Calculated properties

| Crystal | System | Theory | Remark | Result |
|---|---|---|---|---|
| Rh(C2H4)2(acac)/N2H4 thermal ALD process for Rh on Rh(211) | doses: 10 Pa for 2 s then 100 Pa for 10 s, with 5 s purges, acac: acetylacetonate | a mean-field microkinetic model on r2SCAN+rVV10//rev-vdW-DF2 (worse than guessing on published processes) | this model missed its lab check; every site acts as a step edge in the model; the model has no sink for the precursor's carbon, so any that stays limits growth; the slab's lower magnetic state isn't used; self-limited growth, with solid C favoured | net Rh growth per cycle (200 °C) 0.89 atoms/nm² |
| thermal ALD of RhSi on Si-terminated MnP-type RhSi(011) (axes b < a < c) from Rh(Me-amd)(CO)2, then SiHCl3, then H2 | doses: 10 Pa for 2 s then 100 Pa for 10 s then 100 Pa for 10 s, with 5 s purges, Me-amd: N,N'-dimethylacetamidinate | a mean-field microkinetic model on optB88-vdW//rev-vdW-DF2 (worse than guessing on published processes) | this model missed its lab check; growth from the precursor alone may be false; the precursor already loosens a ligand as it lands; the model has no sink for the precursor's carbon, so any that stays limits growth; no growth of RhSi, with solid Si3N4 favoured; that may be false, as this functional puts deposition too far uphill; not yet steady | net Rh growth per cycle (100 °C) 0.040 atoms/nm²; net Si growth per cycle (100 °C) 0.00 atoms/nm² |